When the decomposition of adsorbed Mo(acac)3 to adsorbed Mo(acac)2 and adsorbed acetylacetonate on the molybdenum (110) surface precovered with 9.1 hydrogen atoms per square nanometer (1.75 nm² cell, acac: acetylacetonate) is calculated with harmonic transition-state theory on optB88-vdW//rev-vdW-DF2 (remark: the same calculation in rev-vdW-DF2 missed its lab check on clean surfaces' barriers; may be too fast, as any rise to the separated fragments isn't counted), the 200 °C forward rate constant, log10(k/s⁻¹) is 8.3, the 300 °C forward rate constant, log10(k/s⁻¹) is 9.1, the 400 °C forward rate constant, log10(k/s⁻¹) is 9.7 and the log10 of the reactive sticking coefficient at 300 °C, neglecting site blocking by the layer is 0.0. When an O vacancy with added N (charge +1; 0.1 Å into the amorphous In3GaZn2O8 from the interface; nearest its centre are N at 0.0 Å, O at 1.5 Å and Al at 1.9 Å) in a stack of amorphous Al2O3 on amorphous In3GaZn2O8 is calculated with PBEsol on HSE06 geometries (remark: atoms' shifts narrowly missed their lab check; one small model of the interface), the initial-state contribution to the defect-induced O 1s binding-energy shift of an atom 1.5 Å from the defect's center is 3.74 eV, the initial-state contribution to the defect-induced Al 2p binding-energy shift of an atom 1.9 Å from the defect's center is 0.63 eV, the initial-state contribution to the defect-induced Ga 2p binding-energy shift of an atom 2.0 Å from the defect's center is 0.28 eV, the initial-state contribution to the defect-induced In 3d binding-energy shift of an atom 2.3 Å from the defect's center is 0.31 eV, the defect-induced Al 2p XPS binding energy shift in the initial-state approximation for the one atom of the lower-valued of 2 types located 2.6 Å from the center of the defect is 1.02 eV and the defect-induced initial-state Al 2p binding-energy shift for one atom 2.6 Å from the defect center (higher-valued of 2 site types at that distance) is 1.43 eV.